Ga_Zn (site 2 of 4) in trigonal ordered Cd0.125Hg0.375Zn0.5S (space group P3m1) (substituted fraction x = 1/12) was studied in PET-OMat-S+D3(BJ) (machine-learned potential), where its substitution energy equals 0.71 eV.

Ga_Si in tetragonal CaLa2Si2 (space group P4/mbm) (substituted fraction x = 1/12) was studied in SG4, where its substitution energy equals 0.63 eV.

Within PBEsol, Sr_Rb in orthorhombic RbTe (space group Pbam) (substituted fraction x = 1/16) is found to have a substitution energy of -0.47 eV.

Within r²SCAN+rVV10+SOC, Sb_Se in a sheet of ordered W0.5Mo0.5S1.5Se0.5 (substituted fraction x = 1/6) is found to have a substitution energy of 2.24 eV.

Within PBEsol, Mo substituting for W in Ti3WAl2 (space group P4/mmm) (1 in 4) is found to have a substitution energy of -0.23 eV.

I substituting for Te in RbAuTe (space group P63/mmc) (1 in 8) was studied in MACE-MPA-0+D3(BJ) (machine-learned potential), where its substitution energy equals -0.17 eV.

Within PBEsol, Sc_Pt in Cu3Au-type VPt3 (substituted fraction x = 1/24) is found to have a substitution energy of -1.05 eV.

B_N (site 3 of 6) in trigonal Zr2TiNb3N6 (space group P3m1) (substituted fraction x = 1/24) was studied in r2SCAN, where its substitution energy equals 2.69 eV.

Within PET-OMat-S (machine-learned potential), Hg_Cd (next to 2 Se and 2 Te) in orthorhombic MgCd2SeTe2 (space group Imm2) (substituted fraction x = 1/10) is found to have a substitution energy of 0.75 eV.

Within SOGGA, Li substituting for Mg in Mg4Co (space group I4/m) (1 in 20) is found to have a substitution energy of 0.27 eV.

Within HSE06, Sb_Te in orthorhombic ordered PbS0.5Se0.25Te0.25 (space group Pmm2) (substituted fraction x = 1/4) (remark: doubtful: it includes the strain energy of another functional's geometry) is found to have a substitution energy of 1.48 eV.

Within HSE06, Pd_Si in hexagonal moly disilicide (substituted fraction x = 1/18) (remark: doubtful: it includes the strain energy of another functional's geometry) is found to have a substitution energy of 1.14 eV.

Within PET-OMAD-S (machine-learned potential), Bi_Si (site 3 of 3) in orthorhombic pentaniobium trisilicide (Nb5Si3) (space group Fmmm) (substituted fraction x = 1/12) is found to have a substitution energy of 3.85 eV.

Within HSE06, Pt_Pd in tetragonal La2Pd2In (space group P4/mbm) (substituted fraction x = 1/12) is found to have a substitution energy of -0.54 eV.

Pb substituting for Bi (site 3 of 3) in ScBi3Sb2Te9 (space group P3m1) (1 in 9) was studied in PET-OMAD-S+D3(BJ) (machine-learned potential), where its substitution energy equals -0.30 eV.

Se_Si in stishovite (silicon(IV) oxide) (space group P42/mnm) (substituted fraction x = 1/8) was studied in PBEsol, where its substitution energy equals 8.54 eV.

Within MS-PBEl, Zn_Mg in hexagonal MgNi2Cu3 (space group P6/mmm) (substituted fraction x = 1/6) is found to have a substitution energy of 0.71 eV.

Si_Ge in tetragonal Ag2ZnGeTe4 (space group I-4) (substituted fraction x = 1/4) was studied in AM05 (remark: doubtful: it includes the strain energy of another functional's geometry), where its substitution energy equals -0.07 eV.

Within HSE06, As_N (site 2 of 2) in triclinic MgSc3N (space group P1) (substituted fraction x = 1/6) is found to have a substitution energy of 2.51 eV.

Within LDA, Mg substituting for In (site 3 of 3) in InAlP2 (space group Pm) (1 in 6) (remark: doubtful: it includes the strain energy of another functional's geometry) is found to have a substitution energy of 0.27 eV.

Within HSE06, Nb_In in Bi2Te3-type indium sesquitelluride (space group R-3m) (substituted fraction x = 1/14) (remark: doubtful: it includes the strain energy of another functional's geometry) is found to have a substitution energy of -0.33 eV.

Within PBEsol, Ga substituting for Mg in Mg6TiO8 (space group Fm-3m) (1 in 24) is found to have a substitution energy of 3.75 eV.

Within AM05, Ni substituting for Ta in Ta2Si (space group I4/mcm) (1 in 16) (remark: doubtful: it includes the strain energy of another functional's geometry) is found to have a substitution energy of 1.19 eV.

Within PBEsol, Li_Pd in tetragonal Y2RhPd (space group P4/mmm) (substituted fraction x = 1/8) is found to have a substitution energy of 1.68 eV.

N substituting for O in CsRb2IrO4 (space group I-4m2) (1 in 16) was studied in LDA (remark: doubtful: it includes the strain energy of another functional's geometry), where its substitution energy equals 2.97 eV.

Within PET-MAD-S 1.6 (machine-learned potential), Hg_Zn in rhombohedral ScZr2Rh4Zn (space group R-3m) (substituted fraction x = 1/4) is found to have a substitution energy of 0.61 eV.

C substituting for N (next to 2 In, 3 Sc and 1 Y) in Y3Sc2InN6 (space group Cm) (1 in 12) was studied in SevenNet-0+D3(BJ) (machine-learned potential), where its substitution energy equals 2.48 eV.

Within r2SCAN, Zn_Fe in orthorhombic FeAl3Si2 (space group Pbcn) (substituted fraction x = 1/4) is found to have a substitution energy of 2.91 eV.

Within PBEsol, Hf_Sc (8-fold site) in rhombohedral Sc4Pt2PdAg (space group R-3m) (substituted fraction x = 1/16) is found to have a substitution energy of 0.56 eV.

Within r2SCAN, S_O (next to 1 Hf and 1 Zr) in trigonal Ba3Hf2ZrO9 (space group P-3m1) (substituted fraction x = 1/18) (remark: doubtful) is found to have a substitution energy of 3.71 eV.

Si_Al in purple plague (gold dialuminide) (substituted fraction x = 1/16) was studied in TM, where its substitution energy equals 0.59 eV.

Within r2SCAN, W substituting for Cu in 3R beta-CuCNS (space group R3m) (1 in 8) is found to have a substitution energy of 4.32 eV.